Computed values

Within r²SCAN, Bi4Cu4S9 (Pnma, orthorhombic) is found to have an enthalpy of formation of -0.35 eV per atom.